Task: estimate the r2SCAN result for titanium incorporated on the tantalum sublattice (TiTa) in Ta2Ir2Au (space group P4/mbm, #127) (x_Ti = 25%).
Answer: density of states within about 0.4 eV of the Fermi level 0.544 states/eV per atom

Q: What does optB86b-vdW give for antimony incorporated on the silicon sublattice (SbSi) (site 2 of 2) in Pd2Si (space group P31m, #157) (on 1 of 9 sublattice sites) (remark: doubtful: it includes the strain energy of another functional's geometry)?
A: The substitution energy is 0.74 eV.